Compound; Method; Remark; ΔE for moving the solute from its most stable bulk Ru site to the segregation site (negative = downhill) [eV]
boron diffusion along the (11-24)[1-100] symmetric tilt grain boundary in hexagonal close-packed ruthenium; DFT-PBEsol; the same calculation in r2SCAN missed its lab check; -2.52